First-principles data

Calculations on Ga_Zn substitutional defect at the 180° DW on (213̄0) in wz-ZnO (an IDB* with a kink every 2½ cells, whose step moves those kinks, charge +1, one defect per 89 Å² of wall) with PBEsol on r2SCAN+rVV10 geometries (remark: not checked against measurements) yield a ΔE‡ for motion of the undefected domain wall, same area of wall of 0.482 eV.
Calculations on Y in place of Hf at the 180° domain wall on (010) in polar orthorhombic (Pca21) HfO2 (with the tetragonal pattern reversed and the polar layers in register, which is locally Pbca, charge -1, defect at (0, 0, 0) of the non-polar parent's cell, one defect per 53 Å² of wall, wall moving with oxygen crossing the cation plane) with HSE06 on r2SCAN+rVV10 geometries (remark: not checked against measurements) yield a ΔE‡ for motion of the undefected domain wall, same area of wall of 0.930 eV.
Calculations on V_Ba at a (100) 180° domain wall in tetragonal BaTiO₃ (with a and b clamped to SrTiO3, charge -2, defect at (0, 0, 0) of the non-polar parent's cell, one defect per 65 Å² of wall, wall moving held flat) with r2SCAN+rVV10 (remark: not checked against measurements) yield a ΔE‡ for motion of the undefected domain wall, same area of wall of 0.296 eV.
Calculations on a nitrogen vacancy point defect sitting on the 180° wall between polar domains, wall plane (101̄0), in AlN with the wurtzite (B4) structure (the zigzag inversion boundary IDB*, at +4% biaxial strain across the polar axis, charge +1, one defect per 94 Å² of wall, wall moving held flat) with LDA on r2SCAN+rVV10 geometries (remark: not checked against measurements) yield a ΔE‡ for motion of the undefected domain wall, same area of wall of 1.817 eV.
Calculations on Ce substituting for Hf at a (011)-oriented head-to-tail 90° domain wall in ferroelectric orthorhombic HfO₂ (Pca21) (a twin that exchanges b and c, by the operation (a,c,b), charge 0, defect at (0, 0, 0) of the non-polar parent's cell, one defect per 74 Å² of wall, wall moving with oxygen staying in its cation tetrahedron) with HSE06 on r2SCAN+rVV10 geometries (remark: not checked against measurements) yield a ΔE‡ for motion of the undefected domain wall, same area of wall of 0.060 eV.
Calculations on a vacancy of oxygen at the 180-degree domain wall on (100) in polar orthorhombic (Pca21) HfO₂ (with the tetragonal pattern kept and the polar layers in register, charge 0, defect at (0.25, 0.75, 0.25) of the non-polar parent's cell, 3-fold O site, one defect per 51 Å² of wall, wall moving with oxygen staying in its cation tetrahedron) with r2SCAN on r2SCAN+rVV10 geometries (remark: not checked against measurements; depends on the cell's width) yield a ΔE‡ for motion of the undefected domain wall, same area of wall of 0.321 eV.
With PBEsol on r2SCAN+rVV10 geometries, we obtain for Ti_Al substitutional defect at the 180° DW on (213̄0) in wz-AlN (an IDB* with a kink every 2½ cells, whose step moves those kinks, charge +1, one defect per 82 Å² of wall) (remark: not checked against measurements) a ΔE‡ for motion of the undefected domain wall, same area of wall of 0.940 eV.
With HSE06 on r2SCAN+rVV10 geometries, we obtain for La in place of Hf paired with a vacancy of O at the 180° domain wall on (010) in polar orthorhombic (Pca21) HfO2 (with the tetragonal pattern reversed and the polar layers in register, which is locally Pbca, charge +1, defect at (0, 0, 0) and (0.25, -0.25, -0.25) of the non-polar parent's cell, 3-fold O site, one defect per 53 Å² of wall, wall moving with oxygen staying in its cation tetrahedron) (remark: not checked against measurements) a ΔE‡ for motion of the undefected domain wall, same area of wall of 1.934 eV.
Calculations on Zr-for-Hf substitution at the (010)-plane 180° ferroelectric domain wall in o-phase (Pca2_1) Hf₀.₅Zr₀.₅O₂ (with the tetragonal pattern kept and the polar layers in register, cations ordered in planes that alternate along c, at -2% biaxial strain across the polar axis, charge 0, defect at (0, 0, 0) of the non-polar parent's cell, one defect per 53 Å² of wall, wall moving with oxygen staying in its cation tetrahedron) with r2SCAN+rVV10 (remark: not checked against measurements) yield a ΔE‡ for motion of the undefected domain wall, same area of wall of 0.116 eV.
Calculations on Sc-for-Hf substitution at the (010)-plane 180° ferroelectric domain wall in o-phase (Pca2_1) Hf₀.₅Zr₀.₅O₂ (with the tetragonal pattern kept and the polar layers in register, cations ordered in planes that alternate along c, charge -1, defect at (0, 0, 0) of the non-polar parent's cell, one defect per 53 Å² of wall, wall moving with oxygen staying in its cation tetrahedron) with r2SCAN+rVV10 (remark: not checked against measurements) yield a ΔE‡ for motion of the undefected domain wall, same area of wall of 0.141 eV.
With r2SCAN+rVV10, we obtain for Gd-for-Hf substitution at the (010)-plane 180° ferroelectric domain wall in o-phase (Pca2_1) HfO₂ (with the tetragonal pattern reversed and the polar layers in register, which is locally Pbca, charge -1, defect at (0, 0, 0) of the non-polar parent's cell, one defect per 53 Å² of wall, wall moving with oxygen staying in its cation tetrahedron) (remark: not checked against measurements) a ΔE‡ for motion of the undefected domain wall, same area of wall of 2.124 eV.
Calculations on paired Al_Hf and V_O at the 180° DW on (010) in o-HfO₂ (Pca2_1) (with the tetragonal pattern kept and the polar layers in register, charge +1, defect at (0, 0, 0) and (-0.25, -0.25, -0.25) of the non-polar parent's cell, 3-fold O site, one defect per 53 Å² of wall, wall moving with oxygen staying in its cation tetrahedron) with LDA on r2SCAN+rVV10 geometries (remark: not checked against measurements) yield a ΔE‡ for motion of the undefected domain wall, same area of wall of 0.191 eV.
Calculations on C_N substitutional defect at the 180° DW on (101̄0) in wz-AlN (the zigzag inversion boundary IDB*, at +2% biaxial strain across the polar axis, charge -1, one defect per 93 Å² of wall, wall moving held flat) with LDA on r2SCAN+rVV10 geometries (remark: not checked against measurements) yield a ΔE‡ for motion of the undefected domain wall, same area of wall of 2.367 eV.
Calculations on Ce_Al substitutional defect at the 180° DW on (101̄0) in wz-AlN (the zigzag inversion boundary IDB*, charge +1, one defect per 93 Å² of wall, wall moving held flat) with HSE06 on r2SCAN+rVV10 geometries (remark: not checked against measurements) yield a ΔE‡ for motion of the undefected domain wall, same area of wall of 3.071 eV.
With PBEsol on r2SCAN+rVV10 geometries, we obtain for La-for-Hf substitution at the (100)-plane 180° ferroelectric domain wall in o-phase (Pca2_1) Hf₀.₅Zr₀.₅O₂ (with the tetragonal pattern kept and the polar layers in register, cations ordered in planes that alternate along c, charge -1, defect at (0, 0, 0) of the non-polar parent's cell, one defect per 51 Å² of wall, wall moving with oxygen staying in its cation tetrahedron) (remark: not checked against measurements; depends on the cell's width) a ΔE‡ for motion of the undefected domain wall, same area of wall of 0.294 eV.
Calculations on H⁺ bound to O at the 180° (010) domain wall in orthorhombic Pca2_1 Hf₀.₅Zr₀.₅O₂ (with the tetragonal pattern kept and the polar layers in register, cations ordered in planes that alternate along c, charge +1, defect at (0.25, 0.25, 0.25) of the non-polar parent's cell, 4-fold O site, one defect per 53 Å² of wall, wall moving with oxygen staying in its cation tetrahedron) with HSE06 on r2SCAN+rVV10 geometries (remark: not checked against measurements) yield a ΔE‡ for motion of the undefected domain wall, same area of wall of 0.145 eV.
With LDA on r2SCAN+rVV10 geometries, we obtain for N in place of O at the 180° domain wall on (100) in polar orthorhombic (Pca21) Hf0.5Zr0.5O2 (with the tetragonal pattern kept and the polar layers in register, cations ordered in planes that alternate along c, charge -1, defect at (0.25, 0.25, 0.25) of the non-polar parent's cell, 4-fold O site, one defect per 51 Å² of wall, wall moving with oxygen staying in its cation tetrahedron) (remark: not checked against measurements; depends on the cell's width) a ΔE‡ for motion of the undefected domain wall, same area of wall of 0.293 eV.
With r2SCAN+rVV10, we obtain for O in place of N at the 180° domain wall on (10-10) in wurtzite AlN (the zigzag inversion boundary IDB*, at +2% biaxial strain across the polar axis, charge +1, one defect per 93 Å² of wall, wall moving held flat) (remark: not checked against measurements) a ΔE‡ for motion of the undefected domain wall, same area of wall of 2.525 eV.
Calculations on Al substituting for Hf at a (011)-oriented head-to-tail 90° domain wall in ferroelectric orthorhombic Hf₀.₅Zr₀.₅O₂ (Pca21) (a twin that exchanges b and c, by the operation (a,c,b), cations ordered in planes that alternate along a, charge -1, defect at (0, 0, 0) of the non-polar parent's cell, one defect per 75 Å² of wall, wall moving with oxygen staying in its cation tetrahedron) with PBEsol on r2SCAN+rVV10 geometries (remark: not checked against measurements) yield a ΔE‡ for motion of the undefected domain wall, same area of wall of 0.068 eV.
With r2SCAN on r2SCAN+rVV10 geometries, we obtain for N-for-O substitution at the (010)-plane 180° ferroelectric domain wall in o-phase (Pca2_1) HfO₂ (with the tetragonal pattern kept and the polar layers in register, charge -1, defect at (0.25, 0.75, 0.25) of the non-polar parent's cell, 3-fold O site, one defect per 53 Å² of wall, wall moving with oxygen staying in its cation tetrahedron) (remark: not checked against measurements) a ΔE‡ for motion of the undefected domain wall, same area of wall of 0.282 eV.